Simulation summary

a-SiO₂ capped with 2.1 trimethylsiloxy and 2.1 OH groups per nm², C atom (in C11H20O2; bonded to 3 H and C; one of 6 alike) of reacted 2,2,6,6-tetramethyl-3,5-heptanedione (enol) (turned into C12H23O2 (with CH3 from the slab, on Si)), surface coverage 0.69 nm⁻² by r2SCAN ΔSCF on r2SCAN+rVV10 geometries (remark: its lab check passed, but had no case like this; one small patch, and a learned potential made the glass; the surface is metastable, as it has a lower form; other products may be lower) => core-level C 1s binding energy (from the vacuum level of the adsorbate-free surface, calibrated to one measured line) 289.38 eV